crystal & case & theory & remark & segregation energy at the most stable site, relative to a substitutional site in bulk Mo (negative = favorable segregation) [eV] \\
\hline
Ar at a Σ = 13 (510)[001] symmetric tilt GB in body-centred cubic Mo & one solute per 0.76 nm² of boundary area & r2SCAN & this method missed its lab check & -2.50 \\